Computed values

the reaction SiBrI(g) + e⁻ → SiBr⁺(g) + I⁻(g) + e⁻ was studied in ωB97M-V//ωB97X-D3(BJ) (remark: not checked against measurements), where its minimum energy thermochemically required for the reaction at 0 K equals 7.05 eV.

Within r²SCAN+rVV10//rev-vdW-DF2, CH2C adsorbed on the Ir (211) facet (remark: the same calculation in rev-vdW-DF2 missed its lab check) is found to have an E_f (vs. CH4(g), H2(g)) of 1.42 eV.

The reaction SiHCl3(g) → SiHCl2* + Cl* (dissociative adsorption; SiHCl2 goes to the Si atom and Cl to the Ga atom) at the two atoms of one dimer (bare Si and bare Ga) on otherwise H-passivated Si(001)-2×1 surface (2.36 nm² slab cell) was studied in r²SCAN+rVV10 (remark: not checked against measurements), where its E_ads before reaction (negative = bound) equals -0.45 eV and its energy change on going from the separated reactants to the product equals -1.38 eV.

Within r²SCAN, SiC (F-43m) (in tension along [100], other stresses relaxed) is found to have a tensile Cauchy stress σ at a strain of 15% of 56.7 GPa, a tensile Cauchy stress σ at a strain of 17.5% of 65.3 GPa, a tensile Cauchy stress σ at a strain of 20% of 73.2 GPa, a tensile Cauchy stress σ at a strain of 22.5% of 80.3 GPa, a tensile Cauchy stress σ at a strain of 25% of 86.4 GPa and a tensile Cauchy stress σ at a strain of 27.5% of 91.4 GPa.

Hf on Al's site in alpha-Al2O3 (R-3c) (charge 0, spin 1/2, about C3 symmetry, nucleus: Al with 6 O at 1.85 to 1.99 Å, 5.02 Å from the atom with the most spin, mean of 3 alike) was studied in r²SCAN on HSE06 geometries (remark: the isotropic part lacks core polarization), where its isotropic hyperfine parameter a for ²⁷Al equals 5.56 MHz and its axial hyperfine coupling constant b of ²⁷Al with A∥ = a + 2b equals 0.35 MHz.

Within HSE06//r²SCAN+rVV10, silicon (100)-(2×1) with a single hydrogen on each dimer atom, after 5.1 H per nm² are replaced by bromine (lateral cell area of 1.18 nm²) (remark: r2SCAN+rVV10 missed its lab check on level shifts) is found to have an E_v of the slab relative to E_vac of -6.21 eV and an E_LUMO − E_vac of the slab of -4.44 eV.

Bis(ethylcyclopentadienyl)ruthenium adsorbed on a full inhibitor layer of bis(dimethylamino)dimethylsilane (bound by SiMe2(NMe2)2 + H* → SiC4H12N* + C2H7N; 2.0 per nm²) on amorphous TiO2 surface with an OH density of 4.1 nm⁻² (lateral cell area: 1.46 nm²) was studied in HSE06-D3(BJ)//r²SCAN+rVV10 (remark: not checked against measurements; one patch of a glass that a learned potential made), where its molecular adsorption energy (negative if bound) equals -0.89 eV.

(Y, Ta) co-doped monoclinic ZrO2 (P21/c) with 6.25% Y and 6.25% Ta on the cation sites (ε_xx = ε_yy = +2% referred to the polar phase's (001) plane, this phase's own lowest-energy orientation, one SQS realization, Zr28Y2Ta2O64) was studied in r²SCAN+rVV10 (remark: not checked against measurements), where its total energy relative to the ferroelectric orthorhombic (Pca2_1) film equals -58.4 meV per formula unit.

A surface Si atom (bonded to 2 Si and Ge, and to O of the adsorbate; 1.3 Å below the adsorbate-free surface's top heavy atom) beside adsorbed atomic O on H/Si0.5Ge0.5(100)-(2×1) with two H per dimer, one on each atom (surface concentration Γ = 0.82 nm⁻²) was studied in r²SCAN+rVV10 (remark: one random arrangement of the alloy; a bond of the surface opens), where its min. Si-Si bond distance equals 2.37 angstrom, its upper end of the Si–Si bond-length range equals 2.38 angstrom, its interatomic distance between bonded Si and Ge atoms equals 2.38 angstrom and its surface–adsorbate Si–O bond length equals 1.65 angstrom.

Within r²SCAN+rVV10, AlN(10-10), with one OH on each top Al and one H on each top N, after replacing 2.2 OH per nm² by Cl (0.93 nm² cell) (remark: the starting surface has a lower form) is found to have a number of broken back bonds per cell of 0.0.

thermal atomic layer deposition of Al3Ti from TiI4 followed by AlH(CH3)2 on the Al-terminated Al3Ti(110) surface (doses: 10 Pa for 2 s then 100 Pa for 10 s, with 5 s purges) was studied in a mean-field microkinetic model on rev-vdW-DF2 (worse than guessing on published processes) (remark: this model missed its lab check; saturation is unsure, as dense layers rebuild the surface; the cycles deposit an excess of the co-reactant's metal, off the film's composition, with solid C favoured; the amount may depend on the film's assumed reach; the co-reactant alone keeps depositing its own metal), where its net areal density of Al atoms added per cycle at 200 °C equals 14000 atoms/nm², its net areal density of Ti atoms added per cycle at 200 °C equals 6.6 atoms/nm², its net areal density of Al atoms added per cycle at 300 °C equals 490000 atoms/nm², its net areal density of Ti atoms added per cycle at 300 °C equals 9.4 atoms/nm², its net areal density of Al atoms added per cycle at 400 °C equals 1.8e+06 atoms/nm² and its net areal density of Ti atoms added per cycle at 400 °C equals 2.6 atoms/nm².

Cu_1 on W(211) was studied in PBEsol (remark: the same calculation in r2SCAN+rVV10 missed its lab check on metal adatoms), where its adsorption energy relative to the free atom (negative = bound) equals -4.288 eV.

Within ωB97X-D3(BJ), gaseous Al(NH2NH)(C2H5)2 is found to have a total dipole moment of 2.57 D.

Within HISS, a Cr_Ga center in monoclinic Ga2O3 (Ga site type: 4 × O at mean 1.84 Å, spin polarization 0 μB at q = +3 and 1 μB at q = +2) (remark: such values missed their lab check) is found to have a reorganization energy in charge state +3, from the optimized geometry of charge state +2 of 1.24 eV, a Huang-Rhys parameter for charge state +3, from the relaxed geometry of charge state +2 of 27, a ħω_eff, charge state q = +3, along the +3/+2 configuration coordinate of 41 meV, a reorganization energy in charge state +2, from the optimized geometry of charge state +3 of 1.29 eV, a Huang-Rhys parameter for charge state +2, from the relaxed geometry of charge state +3 of 28 and a ħω_eff, charge state q = +2, along the +3/+2 configuration coordinate of 41 meV.

Within harmonic transition-state theory on r²SCAN+rVV10//rev-vdW-DF2, the reaction Ru(chd)(CO)3* → Ru(chd)(CO)2* + CO* on Ru(0001) precovered with 3.8 NH per nm² (1.59 nm² cell, chd: 1,3-cyclohexadiene) (remark: the same calculation in rev-vdW-DF2 missed its lab check on clean surfaces' barriers; may be too fast, as any rise to the separated fragments isn't counted) is found to have a log10 k_fwd (s⁻¹) at 200 °C of 12.2, a log10 k_fwd (s⁻¹) at 300 °C of 12.4, a log10 k_fwd (s⁻¹) at 400 °C of 12.5 and a log10(s_r) at 300 °C, with s_r the reactive sticking coefficient without blocking by the layer of 0.0.

Within HSE06-D3(BJ)//r²SCAN+rVV10 with a CCSD(T) cluster correction, the etch step (*O)3Si(OH) + H3PO4(g) → (*O)2Si(OH)(OPO(OH)2) + *OH (H3PO4 breaking the Si-O back bond) on OH-terminated amorphous SiO2 (4.1 OH nm⁻²) (at the Si atom initially coordinated to four O atoms at 1.59, 1.62, 1.64 and 1.65 Å, breaking the 1.65 Å bond, 1.45 nm² supercell) (remark: not checked against measurements; one patch of a glass that a learned potential made; one site of one small amorphous model; the surface is metastable, as it has a lower form) is found to have an adsorption energy E_ads before reaction (negative = exothermic) of -1.43 eV and an E_rxn (product minus isolated reactants) of -1.31 eV.

a shorted capacitor of tetragonal (P4mm) BaTiO3 (001) between V(001) electrodes (17 cation planes thick, ending in TiO2, bcc V strained to fit the film, abrupt single-domain model, at the interface that the polarization points toward) was studied in r²SCAN+rVV10 (remark: not checked against measurements; the electrode is strained by up to 5.9%), where its distance between the film's outermost cation plane and the first electrode plane equals 1.93 angstrom, its out-of-plane buckling of the electrode's atomic layer adjacent to the film equals 0.00 angstrom, its Bader charge summed over the near half of the electrode, per interface area equals 3.64 e/nm², its average Bader charge of the film's outermost O atoms equals -1.30 e and its height of the film's outermost O atom relative to its last cation plane equals 0.00 angstrom.

Within PBEsol at r²SCAN's lattice, a N_i center in hexagonal GaN (charge -1, Cs symmetry, local vibrational mode: the 2nd highest of 5, mostly of atoms other than the defect's N) is found to have a wave number within the harmonic approximation of 892 1/cm.

Within B2GP-PLYP-D3(BJ)//ωB97X-D3(BJ), the gas-phase dissociative ionization e⁻ + SnCl3(NEtMe) → SnCl2(NEtMe)⁺ + Cl + 2 e⁻ (remark: not checked against measurements) is found to have a minimum energy thermochemically required for the reaction at 0 K of 11.09 eV.

A Zn atom (bonded to 5 O; 3.36 Å from the defect) at an O vacancy holding one H (charge -1; as H on metal; the missing O was bonded to 3 Ga; nearest metals Ga at 1.4 Å, In at 2.1 Å, Zn at 2.4 Å, Ga at 3.3 Å and Ga at 3.4 Å) in amorphous indium gallium zinc oxide with an atomic ratio of In:Ga:Zn = 1:3:2 was studied in r²SCAN (remark: not checked against measurements; a learned potential made the glass; metals trap two of the electrons, and in HSE06 such forms are almost never as stable as charge +1; without the cell's charged background, about 0.2 eV higher per unit of positive charge; with the core hole its sign may differ), where its ΔE_B(Zn 1s, initial state) with respect to the pristine-film Zn average equals -0.47 eV and its initial-state Zn 1s core-level binding energy shift relative to the same atom in the defect-free structure equals -0.19 eV.

monoclinic (P21/c) Hf0.5Zr0.5O2 with Sn on 6.25% of the cation sites (clamped to the polar phase's (111) plane at 0% biaxial strain, in its own lowest orientation, one quasi-random Hf15Zr15Sn2O64 cell) was studied in LDA (remark: not checked against measurements; the monoclinic phase is strongly distorted), where its shortest pseudocubic lattice parameter equals 5.025 angstrom, its b_pc (a_pc ≤ b_pc ≤ c_pc) equals 5.137 angstrom and its longest edge of the pseudocubic cell equals 5.343 angstrom.

Within r²SCAN, an O vacancy holding one H in amorphous In-Zn oxide (In:Zn = 1:3) (charge: +1, H–Zn bonds: 1.70 Å and 1.84 Å, nearest O to H: 2.62 Å) (remark: a learned potential made the glass; this method's wavenumbers just missed their lab check) is found to have a highest harmonic wavenumber of H of 1264 1/cm and a net charge on H by Bader partitioning of -0.46 e.

A Fe_Zn center in cubic ZnTe was studied in HSE06 (remark: this method missed its lab check on levels), where its emission linewidth at 300 K for hole capture by the -1 charge state equals 0.23 eV.

A freestanding 3.11 nm thick membrane with (111) surface orientation, made of NiSi2 (Fm-3m) (30 atomic planes, Si termination top and bottom, bulk-truncated d_12(Si–Ni) = 0.78 Å, 300 K, I ∥ [1-21]) was studied in PBEsol on rescaled r²SCAN geometries (remark: not checked against measurements), where its G_ball/W equals 19.4 G₀/nm, its ballistic conductance per unit area equals 0.482 ×10¹⁵ S/m², its Sharvin conductance per unit area relative to the bulk value equals 0.792 and its CRTA conductivity divided by the bulk value at identical τ equals 0.660.

Within HSE06 on r²SCAN geometries, an O atom (bonded to 2 Ga and 1 Zn; 3.99 Å from the defect) at interstitial H (charge +1; as a hydroxyl; nearest metals Zn at 2.4 Å, Zn at 2.5 Å, Ga at 2.6 Å, In at 2.8 Å and Zn at 2.8 Å) in amorphous InGaZnO4 (cooled at 270 K/ps) (remark: such values missed their lab check; a learned potential made the glass; includes a lasting rearrangement of the glass) is found to have a ¹⁷O QCC (C_Q) of 5.48 MHz.

Within DLPNO-CCSD(T)/CBS//B3LYP-D4 plus ωB97M-V/SMD solvation, the aqueous cleavage of the P-O bond of [P(O)(OH)2-OP(O)2(OH)]⁻ by water (3 further explicit waters, in pure water, an alternative to the lowest path found, dissociative path) (remark: this method missed its lab check; rough, as a constrained structure stands in for a saddle) is found to have a Gibbs free energy of activation ΔG‡ at 25 °C for the greatest climb from the reactants or any previously reached minimum of 118.9 kJ/mol.

Within HSE06, a Ba_Hf center in o-HfO2 (Pca21) (using elemental reference phases for the atomic chemical potentials) (remark: a hybrid suits this metal reservoir poorly; not checked against measurements) is found to have an E_form (E_F at midgap) of 6.00 eV, an equilibrium charge state for a mid-gap Fermi level of -2 e, a formation energy (charge 0, Fermi level at VBM) of 9.59 eV, a formation energy (charge -1, Fermi level at VBM) of 10.61 eV and a formation energy (charge -2, Fermi level at VBM) of 12.07 eV.

Ti2ReB2 (P4/mbm) (r2SCAN structure) was studied in r²SCAN + SOC + Boltzmann transport with a constant mean free path (remark: the same calculation in r2SCAN missed its lab check; so anisotropic that a polycrystal's value can lie far from the mean), where its 1/(e·abs(mean R_H)) at 295 K equals 3.15 ×10²² cm⁻³ and its Hall mobility at 295 K divided by the mean free path in nm equals 1.04 cm2/V·s.

Within ωB97X-D3(BJ), gaseous SiH2(OSiMe3) (name: dihydrido(trimethylsiloxo)silicon) is found to have a zero-point vibrational energy of 3.593 eV.

Within binary-encounter-Bethe (BEB) theory on Hartree-Fock orbitals with an ωB97M-V threshold, gaseous HfCl2(NH2) (name: amidodichlorohafnium) (remark: not checked against measurements; Hartree-Fock's electronic state may differ from DFT's) is found to have a total electron ionization (EI) cross-section maximum of 12.9 Å² and an electron ionization (EI) cross-section peak energy of 70 eV.

An O atom (bonded to 1 In, 2 Ga and 1 Zn; 3.79 Å from the defect) at interstitial H (charge -1; as a hydroxyl; nearest metals Zn at 2.5 Å, Zn at 2.5 Å, Zn at 2.5 Å, Ga at 3.2 Å and Ga at 3.2 Å) in amorphous indium gallium zinc oxide with an atomic ratio of In:Ga:Zn = 1:2:1 was studied in r²SCAN (remark: not checked against measurements; a learned potential made the glass; metals trap two of the electrons, and in HSE06 such forms are almost never as stable as charge +1; includes a lasting rearrangement of the glass; without the cell's charged background, about 0.2 eV higher per unit of positive charge; with the core hole its sign may differ), where its ΔE_B(O 1s, initial state) with respect to the pristine-film O average equals 0.43 eV and its initial-state O 1s core-level binding energy shift relative to the same atom in the defect-free structure equals 0.31 eV.

Within RPBE, Si3N4 (P63/m) (β-Si3N4 type, [10-10] tension, other stress components relaxed) (remark: the same calculation in r2SCAN missed its lab check; the crystal gives way abruptly) is found to have an ideal strength in tension (first peak of the true stress vs. strain curve) of 53.7 GPa.